DFT results

Calculations on a (001)-oriented orthorhombic AuMg2Ba surface [Cmcm] (slab thickness = 4.2 Å) with PBEsol yield a surface energy of 0.7 J/m².

With PET-MAD-S 1.6+D3(BJ) (machine-learned potential), we obtain for a (001)-oriented monoclinic HgKSe surface [C2/m] (slab thickness = 21.7 Å) a surface energy of 0.3 J/m².

Calculations on the (110) surface of La2Rh2Au [Cmmm] (11.4 Å film) with HISS (remark: doubtful: it includes the strain energy of another functional's geometry) yield a surface energy of 1.1 J/m².

Calculations on the (11-20) surface of Ag3Cu2Al2 [R3m] (5.6 Å film) with EAM (force field) yield a surface energy of 1.2 J/m².

With r2SCAN, we obtain for the (111) surface of Y6Al2O [Fm-3m] (10.9 Å film) a surface energy of 1.1 J/m².

With HSE06, we obtain for the (100) surface of BaSrPtO3 [C2/m] (12.9 Å film) a surface energy of 0.5 J/m².

Calculations on a (11-20)-oriented rhombohedral Zr3N2 surface [R3m] (slab thickness = 9.6 Å) with HISS (remark: doubtful: it includes the strain energy of another functional's geometry) yield a surface energy of 2.3 J/m².

With WC, we obtain for a (100)-oriented orthorhombic AlB2PAs2 surface [Imm2] (slab thickness = 7.0 Å) (remark: doubtful: it includes the strain energy of another functional's geometry) a surface energy of 1.1 J/m².